Computed values

Compound, Symmetry, System, Method, Remark, Result
tetragonal K2InF5, "P4/mmm, #123", -, PBEsol, doubtful, directional harmonic mean hole mass ⟨1/m_h*⟩⁻¹ 3.752 m0
CsRbK4Te2H2, I4/mmm, -, LDA, -, atomic volume 30 Å^3/atom
rhombohedral Cs2KInCl6, "R-3, #148", -, MS2, doubtful: it includes the strain energy of another functional's geometry, formation energy referenced to the R-3 phases of K3InCl6 and Cs3InCl6 -26.50 meV per atom
tetragonal ordered Sn0.25Ge0.75, "P-4m2, #115", ε_biax = +1% in the (001) plane, GFN1-xTB (tight binding), -, atomic volume 26 Å^3/atom